Simulation summary

1. triclinic SrInO2(NO2) (P-1): r2SCAN theoretical minimum direct band gap 2.21 eV
2. Mg3IrO6 (Ia-3): HSE06 theoretical minimum direct band gap 2.00 eV, crystal density 5.64 g/cm³, formation energy ΔEcp relative to the most competing phases 63 meV per atom
3. monoclinic sodium yttrium ruthenium oxide (NaY2RuO6) (P2_1/c): HSE06 theoretical minimum direct band gap 2.91 eV
4. orthorhombic silver bismuth sulfide (AgBiS) (Pnma): r2SCAN+rVV10 theoretical minimum direct band gap 0.17 eV
5. Co2SiO4 (I-42d): HSE06 theoretical minimum direct band gap 4.25 eV
6. triclinic ZrNO4 (P-1): r2SCAN+rVV10 theoretical minimum direct band gap 2.22 eV
7. orthorhombic calcium copper oxide (Ca3Cu4O7) (Cmmm): r2SCAN+U theoretical minimum direct band gap 1.64 eV
8. cubic scandium gallium oxide (Sc3GaO6) (Ia-3): r2SCAN+U theoretical minimum direct band gap 3.29 eV
9. tetragonal In2GeTe4 (I4): r2SCAN+rVV10 theoretical minimum direct band gap 1.01 eV
10. monoclinic MnGeSi2N5 (Cm): r2SCAN theoretical minimum direct band gap 1.06 eV
11. hexagonal barium gallium oxide (BaGa12O19) (P6_3mc): HSE06 theoretical minimum direct band gap 4.11 eV
12. monoclinic As2O5 (C2/c): r2SCAN+U theoretical minimum direct band gap 3.06 eV
13. tetragonal Li13Mn4(PO4)3P4 (I-42m): HSE06 theoretical minimum direct band gap 2.46 eV, crystal density 2.70 g/cm³, formation energy ΔEcp relative to the most competing phases 45 meV per atom
14. MnFe2S4 (I-42m): r2SCAN theoretical minimum direct band gap 1.04 eV
15. orthorhombic iron oxide (Fe2O3) (Pmma): r2SCAN+U theoretical minimum direct band gap 1.47 eV; vs expt.: Fe2O3 (corundum, R-3c): smallest direct gap = 2.58 eV (photoelectrochemical spectral response)
16. Li4Hg2O3 (P4/mmm): HSE06 theoretical minimum direct band gap 1.68 eV